Computed values

We ran r2SCAN+rVV10 on SiH(NMe2)3 adsorbed on β-Si3N4(0001) with 6.0 F and 6.0 NH per nm² (molecularly adsorbed at 0.67 per nm²) (remark: not checked against measurements) and found that its adsorption energy (negative if bound) is -0.72 eV.
We ran optB88-vdW//rev-vdW-DF2 on Si3H8* on the Ni-terminated δ-Ni2Si(100) surface (axes b < a < c) (remark: the same calculation in rev-vdW-DF2 missed its lab check; an adsorbate has partly split) and found that its adsorption energy (negative if bound) is -3.22 eV and its formation energy (against SiH4(g) and H2(g)) is -3.02 eV.
We ran r2SCAN+rVV10//rev-vdW-DF2 on HF on Al-terminated Al3Ti(110) (remark: the same calculation in rev-vdW-DF2 missed its lab check) and found that its adsorption energy (negative if bound) is -0.27 eV.
We ran RPBE-D3//r2SCAN+rVV10 on ZnCl2 adsorbed on α-cristobalite SiO2(101) with 4.9 single silanols per nm² (coverage 0.61 per nm², intact) (remark: the same calculation in r2SCAN+rVV10 missed its lab check) and found that its adsorption energy (negative if bound) is -1.00 eV.
When EtSH adsorbed on Ru(0001), with a full layer of H in fcc hollows (molecularly adsorbed at 0.99 per nm²) is calculated with RPA@PBEsol//r2SCAN+rVV10 (remark: not checked against measurements), the adsorption energy (negative if bound) is -0.24 eV.
We ran r2SCAN+rVV10 on trimethyl(pyrrolidino)silane adsorbed on Si(100)-(2×1), with one Cl on each dimer atom (molecularly adsorbed at 0.85 per nm²) (remark: not checked against measurements) and found that its adsorption energy (negative if bound) is -0.53 eV.
We ran optB88-vdW//rev-vdW-DF2 on the HCl/MoSi2(112) adsorption system (tetragonal phase, Si-terminated, 4.8 Si/nm² preadsorbed) (supercell area of 1.24 nm²) (remark: the same calculation in rev-vdW-DF2 missed its lab check on clean surfaces) and found that its adsorption energy (negative if bound) is -0.38 eV and its change in adsorption energy from the clean surface (positive if weaker) is -0.08 eV.
When MoOBr adsorbed on Mo(111) is calculated with r2SCAN+rVV10//rev-vdW-DF2 (remark: the same calculation in rev-vdW-DF2 missed its lab check), the adsorption energy (negative if bound) is -7.10 eV and the formation energy (against Mo(s), HBr(g), H2O(g) and H2(g)) is -3.90 eV.
When SiH3F adsorbed on Si/Ti-terminated C54-TiSi2(131) (axes a < b < c) is calculated with r2SCAN+rVV10//rev-vdW-DF2 (remark: the same calculation in rev-vdW-DF2 missed its lab check), the adsorption energy (negative if bound) is -1.41 eV and the formation energy (against HF(g), SiH4(g) and H2(g)) is -2.57 eV.
We ran rev-vdW-DF2 on hexafluorobutadiene adsorbed on bare W(110) (coverage 0.88 per nm², intact) (remark: the same calculation in r2SCAN+rVV10 missed its lab check; at best metastable, as a reacted form is lower in r2SCAN+rVV10) and found that its adsorption energy (negative if bound) is -2.73 eV.
We ran HSE06-D3//r2SCAN+rVV10 on SiH2(NHtBu)2 adsorbed on fluorinated wurtzite ZnO(10-10), with 11.9 F per nm² (coverage 0.50 per nm², intact) (remark: not checked against measurements; the surface is metastable, as it has a lower form; a bond of the surface opens) and found that its adsorption energy (negative if bound) is -1.60 eV.
When HCl adsorbed on Al/Sc-terminated Al3Sc(111) is calculated with optB88-vdW//rev-vdW-DF2 (remark: the same calculation in rev-vdW-DF2 missed its lab check; some starts fell apart, so it may be short-lived), the adsorption energy (negative if bound) is -0.38 eV.
We ran rev-vdW-DF2 on Co(acac)2 adsorbed on Co(0001) (acac: acetylacetonate) (remark: this method missed its lab check) and found that its adsorption energy (negative if bound) is -2.58 eV and its formation energy (against Co(s), CH4(g), H2O(g) and H2(g)) is 8.81 eV.
We ran rev-vdW-DF2 on TiF4 adsorbate on a clean NiAl(110) substrate (molecularly adsorbed at 1.08 per nm²) (remark: the same calculation in r2SCAN+rVV10 missed its lab check) and found that its adsorption energy (negative if bound) is -1.20 eV.
When CpH* on CoSi2(110) (Co/Si termination) is calculated with optB88-vdW//rev-vdW-DF2 (remark: the same calculation in rev-vdW-DF2 missed its lab check), the adsorption energy (negative if bound) is -1.51 eV and the formation energy (against CH4(g) and H2(g)) is 4.46 eV.
We ran RPA+rSE@PBEsol//r2SCAN+rVV10 on AlMe3 adsorbed on hydroxylated α-Al2O3(0001), with 15.3 bridging OH per nm² (molecularly adsorbed at 0.73 per nm²) (remark: not checked against measurements; counts from the monomer, though the vapour can be largely dimers) and found that its adsorption energy (negative if bound) is -1.57 eV.
When SiH3(NiPr2) adsorbed on hydroxylated monoclinic HfO2(-111) with 2.3 × 10¹⁴ terminal and 2.3 × 10¹⁴ bridging OH per cm² (molecularly adsorbed at 0.76 per nm²) is calculated with ωB97M-V//r2SCAN+rVV10 (remark: not checked against measurements), the adsorption energy (negative if bound) is -1.01 eV.
We ran vdW-DF2 on aniline adsorbed on TiN(111), with a full layer of NH in the places of the next N (molecularly adsorbed at 1.08 per nm²) (remark: not checked against measurements; an idealized termination) and found that its adsorption energy (negative if bound) is -0.51 eV.
We ran HSE06-D3//r2SCAN+rVV10 on acetic acid adsorbed on hydroxylated monoclinic ZrO2(-111), with 4.5 bridging OH per nm² (molecularly adsorbed at 0.75 per nm²) (remark: not checked against measurements; at best metastable, as a reacted form is lower in r2SCAN+rVV10; a bond of the surface opens) and found that its adsorption energy (negative if bound) is -1.57 eV.
We ran rev-vdW-DF2 on adsorbed C2H4 on Cu(111) (remark: this method missed its lab check) and found that its adsorption energy (negative if bound) is -0.43 eV and its formation energy (against CH4(g) and H2(g)) is 1.93 eV.
When SiMe3(OEt) adsorbed on amorphous Si2N2O with 1.7 NH2, 3.4 OH and 3.4 NH per nm² (molecularly adsorbed at 0.85 per nm²) is calculated with RPBE-D3//r2SCAN+rVV10 (remark: not checked against measurements; one small patch, and a learned potential made the glass; the surface is metastable, as it has a lower form), the adsorption energy (negative if bound) is -0.81 eV.
We ran r2SCAN+rVV10//rev-vdW-DF2 on Al(CH3CH(CH2)CH3)2Br adsorbed on Al-terminated Al3Ta(110) (remark: the same calculation in rev-vdW-DF2 missed its lab check; some starts fell apart, so it may be short-lived) and found that its adsorption energy (negative if bound) is -1.88 eV and its formation energy (against Al(s), HBr(g), CH4(g) and H2(g)) is 2.73 eV.
We ran vdW-DF2 on CF on clean NiSi(010) (Pnma setting, b the shortest axis) (molecularly adsorbed at 0.89 per nm²) (remark: not checked against measurements; the thin slab distorts; the surface is metastable, as it has a lower form; a bond of the surface opens) and found that its adsorption energy (negative if bound) is -3.76 eV.
We ran r2SCAN+rVV10 on H2S adsorbate on θ-TaN(0001) with 100% NH occupancy of the next N layer sites (molecularly adsorbed at 1.12 per nm²) (remark: not checked against measurements; an idealized termination) and found that its adsorption energy (negative if bound) is -0.26 eV.
When atomic H adsorbed on hydroxylated anatase TiO2(001), with 4.7 terminal OH per nm² (coverage 0.78 per nm²) is calculated with RPBE-D3//r2SCAN+rVV10 (remark: not checked against measurements; a self-trapped state could be lower; the gap nearly closes, so it's sensitive to the cell and method; the real surface's reconstruction is left out), the adsorption energy (negative if bound) is -2.36 eV and the adsorption energy (against half a free H2 molecule) is -0.07 eV.
When 3-hexyne adsorbed on 4H-SiC(0001), with one OH on each top Si atom (molecularly adsorbed at 1.02 per nm²) is calculated with rev-vdW-DF2//r2SCAN+rVV10 (remark: not checked against measurements; an idealized termination), the adsorption energy (negative if bound) is -0.46 eV.
We ran ωB97M-V//r2SCAN+rVV10 on NH3 adsorbed on bare Ge(111), with adatoms and rest atoms (2×2) (coverage 0.60 per nm², intact) (remark: the same calculation in r2SCAN+rVV10 missed its lab check; a bond of the surface opens) and found that its adsorption energy (negative if bound) is -0.80 eV.
We ran r2SCAN+rVV10 on pyridine adsorbed on bare β-Mo2N(001) (molecularly adsorbed at 0.69 per nm²) (remark: this method missed its lab check; the surface is metastable, as it has a lower form) and found that its adsorption energy (negative if bound) is -3.05 eV.
We ran RPBE-D3//r2SCAN+rVV10 on SiCl4 adsorbed on bare bixbyite In2O3(111) (coverage 0.56 per nm², intact) (remark: not checked against measurements; at best metastable, as a reacted form is lower in r2SCAN+rVV10) and found that its adsorption energy (negative if bound) is -0.54 eV.
We ran RPBE//rev-vdW-DF2 on O3* on CH2CHCH2-precovered Rh(111), 3.0 CH2CHCH2 nm⁻² (supercell area of 1.01 nm²) (remark: the same calculation in rev-vdW-DF2 missed its lab check on clean surfaces; includes a transfer of charge that depends on the cell, and is probably overstated; an adsorbed state may be short-lived; only a state on top of the layer, and a chemisorbed one may have been missed; it may split as it lands) and found that its adsorption energy (negative if bound) is -0.37 eV.
We ran optB88-vdW//rev-vdW-DF2 on CO* on CH-precovered Ir(111), 3.9 CH nm⁻² (supercell area of 1.03 nm²) (remark: the same calculation in rev-vdW-DF2 missed its lab check on clean surfaces) and found that its adsorption energy (negative if bound) is -1.96 eV and its change in adsorption energy from the clean surface (positive if weaker) is 0.17 eV.